Simulation summary

Q: What does PET-OMat-S (machine-learned potential) give for orthorhombic BaCoOSe (Cmcm) (biaxial ε_∥ = +1.2%, (001) plane)?
A: The energy relative to the unstrained cell is 2.177 meV/atom and the mean in-plane stress, positive in tension is 1.324 GPa.